Calculated properties

formula & symmetry & theory & result \\
\hline
tetragonal CuPd$_{3}$Pt$_{12}$ & P4/mmm, no. 123 & r2SCAN meta-GGA & ⟨V$_{Bader}$⟩(Pd) 13.4 Å³; ⟨V$_{Bader}$⟩(Pt) 15.8 Å³; ⟨V$_{Bader}$⟩(Cu) 9.8 Å³ \\
orthorhombic BaIn$_{2}$Sn$_{4}$ & Cmmm, no. 65 & r2SCAN meta-GGA & ⟨V$_{Bader}$⟩(Ba) 31.5 Å³; ⟨V$_{Bader}$⟩(In) 29.6 Å³; ⟨V$_{Bader}$⟩(Sn) 31.3 Å³ \\
hexagonal Au$_{2}$Ca$_{3}$PdSn$_{3}$ & P$\bar{6}$2m, no. 189 & r2SCAN meta-GGA & ⟨V$_{Bader}$⟩(Ca) 13.9 Å³; ⟨V$_{Bader}$⟩(Pd) 22.6 Å³; ⟨V$_{Bader}$⟩(Au) 31.8 Å³; ⟨V$_{Bader}$⟩(Sn) 26.9 Å³ \\
hexagonal AuNbS$_{2}$ & P$\bar{6}$m2, no. 187 & r2SCAN meta-GGA & ⟨V$_{Bader}$⟩(Au) 23.4 Å³; ⟨V$_{Bader}$⟩(Nb) 13.2 Å³; ⟨V$_{Bader}$⟩(S) 19.3 Å³ \\
orthorhombic Ni$_{2}$Zn$_{9}$Zr$_{3}$ & Immm, no. 71 & r2SCAN meta-GGA & ⟨V$_{Bader}$⟩(Zr) 15.2 Å³; ⟨V$_{Bader}$⟩(Ni) 14.1 Å³; ⟨V$_{Bader}$⟩(Zn) 15.4 Å³ \\
1212-type Ba$_{2}$Cu$_{2}$O$_{7}$TlY & - & r2SCAN+U & ⟨V$_{Bader}$⟩(Tl) 19.1 Å³; ⟨V$_{Bader}$⟩(Ba) 22.0 Å³; ⟨V$_{Bader}$⟩(Y) 11.8 Å³; ⟨V$_{Bader}$⟩(Cu) 10.0 Å³; ⟨V$_{Bader}$⟩(O) 13.0 Å³ \\
hexagonal NiPt$_{3}$ & P$\bar{6}$m2, no. 187 & r2SCAN meta-GGA & ⟨V$_{Bader}$⟩(Ni) 10.3 Å³; ⟨V$_{Bader}$⟩(Pt) 15.8 Å³ \\
monoclinic Br$_{8}$Hg$_{2}$Ir & C2/m, no. 12 & r2SCAN+rVV10 & ⟨V$_{Bader}$⟩(Hg) 21.4 Å³; ⟨V$_{Bader}$⟩(Ir) 15.8 Å³; ⟨V$_{Bader}$⟩(Br) 33.0 Å³ \\